Calculated properties

crystal  case  theory  remark  total ionization cross section at an incident electron energy of 70 eV [Å²]  total ionization cross section at an incident electron energy of 100 eV [Å²]  total ionization cross section at an incident electron energy of 200 eV [Å²]  total ionization cross section at an incident electron energy of 500 eV [Å²]  total ionization cross section at an incident electron energy of 1000 eV [Å²]
gaseous GaCl(OiPr)  name: chloro(isopropoxo)gallium  binary-encounter-Bethe (BEB) theory on Hartree-Fock orbitals with an ωB97M-V threshold  not checked against measurements  14.9  14.7  11.9  7.24  4.48